Simulation summary

formula	space group	functional	net magnetic moment [μB/atom]
Co$_{2}$O$_{4}$Rb$_{5}$	P$\bar{1}$	DFT-r2SCAN	0.00
Te$_{8}$TiZr$_{4}$	C2/m	r2SCAN+rVV10	0.00
MnRb$_{2}$Se$_{4}$Si	Fddd	r2SCAN+rVV10	0.00
B$_{2}$Ir$_{5}$Mg$_{2}$Ru	P4/mbm	DFT-r2SCAN	0.00
FeLa$_{2}$RaS$_{5}$	I4/mcm	DFT-r2SCAN	0.00
NiO$_{6}$OsPb	P312	r2SCAN+U	0.22
Fe$_{4}$SnTa	F$\bar{4}$3m	DFT-r2SCAN	1.49
EuZn$_{11}$	I4$_{1}$/amd	DFT-r2SCAN	0.00
Ni$_{3}$Pd$_{2}$Pt$_{3}$	Pmmm	DFT-r2SCAN	0.56
Ba5IrBr5	C2/m	r2SCAN+rVV10	0.00
TlAg3Cl2F6	C2/m	DFT-r2SCAN	0.00
TlMnAsI6	P312	r2SCAN+U+rVV10	0.00